monoclinic C9H11N3O4 (P21) | r2SCAN+rVV10 | formation energy -0.40 eV per atom
monoclinic NiIrCu2 (C2/m) | DFT (r2SCAN) | formation energy 0.06 eV per atom
monoclinic Ba2VF8 (C2/m) | r2SCAN+U | formation energy -3.71 eV per atom
hexagonal Sc2Fe3Co (P63/mmc) | DFT (r2SCAN) | formation energy -0.23 eV per atom
orthorhombic CsRb3Cl4 (Cmmm) | r2SCAN+rVV10 | formation energy -2.28 eV per atom
orthorhombic LiIrB (Fddd) | DFT (r2SCAN) | formation energy -0.57 eV per atom
AcBi2O4Br (P4/mmm) | DFT (r2SCAN) | formation energy -2.09 eV per atom
triclinic K3Tl2US6 (P-1) | r2SCAN+rVV10 | formation energy -1.16 eV per atom
NaCuMg2F8 (Cmmm) | DFT (r2SCAN) | formation energy -2.96 eV per atom
tetragonal BaSc2Bi2O (P4/mmm) | r2SCAN+rVV10 | formation energy -1.78 eV per atom
monoclinic C13H15NO3 (Cc) | r2SCAN+rVV10 | formation energy -0.25 eV per atom
orthorhombic Rb2ZnGe2O6 (C2221) | DFT (r2SCAN) | formation energy -1.90 eV per atom
Sr2Pd2ZnAl (Ibam) | DFT (r2SCAN) | formation energy -0.58 eV per atom
orthorhombic TiAt2Br (Amm2) | r2SCAN+rVV10 | formation energy -0.92 eV per atom
tetragonal V4WMn3 (P4/mmm) | DFT (r2SCAN) | formation energy -0.17 eV per atom
RbPuH2Cl8 (P-1) | r2SCAN+rVV10 | formation energy -1.49 eV per atom
cubic Sr2Pt2O7 (Fd-3m) | DFT (r2SCAN) | formation energy -1.51 eV per atom
Sc2W4Al3C3 (C2/c) | DFT (r2SCAN) | formation energy -0.38 eV per atom
tetragonal HfRh2Pd (P4/mmm) | DFT (r2SCAN) | formation energy -0.78 eV per atom
orthorhombic Pb2MnNpS5 (Cmc21) | DFT (r2SCAN) | formation energy -1.15 eV per atom
LaRu4Ge6 (I-42m) | DFT (r2SCAN) | formation energy -0.44 eV per atom
Y4CoCu3 (Pmm2) | DFT (r2SCAN) | formation energy -0.18 eV per atom
rhombohedral CuSiO3·H2O (R-3) | r2SCAN+U | formation energy -1.78 eV per atom; vs lab value: formation enthalpy -324.8 kcal/mol for CuSiO3(H2O) (dioptase)
NbCoRh2 (P4/mmm) | DFT (r2SCAN) | formation energy -0.40 eV per atom